Computed values

Formula & Symmetry & Case & Theory & Remark & Electron effective mass [m_e] \\
\hline
Ga8TeSe3S4 & - & sheet & DFT (PBE) & - & 0.19 \\
Sb2Se3 & Pnma & sheet, 2 layers & PBEsol+D3 & doubtful & 0.19 \\
monoclinic AlCl₃ & C2/m, No. 12 & freestanding sheet, layer count 2 & PBE+D3(BJ) & doubtful & 1.26 \\
cubic SnRbCsI₆ & F4̄3m, No. 216 & - & mBJ & - & 0.25 \\
monoclinic ordered In₀.₅Ga₀.₅AlO₃ & Cm, No. 8 & - & DFT (PBEsol) & - & 0.29 \\
CdInGaSe4 & I-4 & - & DFT (LDA) & - & 0.10 \\
Sn3ZnO4 & Pmm2 & - & DFT (LDA) & - & 0.48 \\
γ-InSe & R3m, No. 160 & freestanding sheet, layer count 1 & DFT (LDA) & - & 0.16 \\